Calculated properties

According to DFT-r2SCAN, Sr$_{2}$ScF$_{7}$ in P2$_{1}$/c, #14 has a magnetic moment of 0.00 μB per atom.
According to DFT-PBE, KBaYCl$_{6}$ in P$\bar{3}$1c, #163 has a magnetic moment of 0.00 μB per atom.
According to PBE against the same structure, double perovskite Ca$_{3}$WO$_{6}$ (compare: structure) has an energy with respect to the lower-energy polymorph reported for the trial (PBE) of 24 meV atom⁻¹.
At the DFT-PBE level, CaNd$_{2}$Te$_{4}$ in R$\bar{3}$m, #166 shows a mass density of 5.26 g/cc and a signed distance to the hull of all other phases (positive above) of 60 meV atom⁻¹.